Computed values

(112̄0)-oriented PbSnSSe surface (No. 160), 6.4 Å thick film | HSE06@PBE | electron affinity 3.83 eV
(101̄0)-oriented wurtzite Si₀.₅Ge₀.₅ surface, hydrogen-terminated film, 6.8 Å thick | HSE06@PBE | electron affinity 3.22 eV